First-principles data

r2SCAN+rVV10 gives Cs₂PdAu₂ (Cmcm) a ΔEf of -0.19 eV/atom. r2SCAN+rVV10 gives the (104) surface of Mg3Sn5O13 (P-1) an ionisation energy of 6.95 eV. r2SCAN+U predicts that LiAlCr2V2O8 (Imm2) has a ΔEf of -2.61 eV/atom. hybrid DFT (HSE06) predicts that layered α-LiAlO₂ has a calculated bandgap energy of 8.42 eV.